tetragonal TiCaO3 [I4/mcm, No. 140] was studied in PBE+rVV10L, where its theoretical E_gap equals 2.28 eV. As measured, TiCaO3 (Pnma) has a band gap of 3.49 eV.

Within PET-OMat-S (machine-learned potential), ZnCd2STe2 [P3m1, No. 156] is found to have a formation energy of -0.44 eV/atom.

Cd2TeS [P-4m2, No. 115] was studied in DFT (PBE) (remark: without LO-TO splitting), where its highest Γ-point phonon frequency equals 218 1/cm.

Within DFT (r2SCAN), NbTa2HfC4 [Cm, No. 8] is found to have a shortest center-to-vertex distance in the C coordination polyhedron of 2.229 Å and a distance from C to its farthest first-shell neighbor of 2.281 Å.